First-principles data

Sr2TiFeO6 in Fm-3m, on the lattice of Sr2RuFeO6
functional: DFT (PBEsol)
net moment: 0.20 μB/atom

H3Cu2O3Br in R-3m
functional: SevenNet-l3i5 (machine-learned potential)
energy of formation: -0.72 eV/atom
experimental value: CuBr2(Cu(OH)2)3 (phase not stated): formation enthalpy = -378.1 kcal/mol (single crystal, 298 K)

IrAgCu2 in Pmm2, on the lattice of CoAgCu2
functional: DFT (PBEsol)
density of states within about 0.2 eV of the Fermi level: 0.687 states/eV per atom
mean Fermi velocity: 3.892 10⁵ m/s

GeCTe4 in Cc
functional: optB86b-vdW
mean electron mass: 0.52 m_e

LuVO3 in Pm-3m
functional: SCAN
remark: doubtful
net moment: 0.40 μB/atom

GeSi3 in P-4m2, +2.4% biaxial strain in the (100) plane
functional: PET-OMAD-S (machine-learned potential)
volume: 21.3 Å³/atom

Ag3TaSb2O9 in P-3m1, on the lattice of Na3TaSb2O9
functional: PBE0@PBE
computed smallest direct gap: 4.072 eV

SnC in P63mc, at 4 GPa
functional: DFT (PBEsol)
volume: 15.5 Å³/atom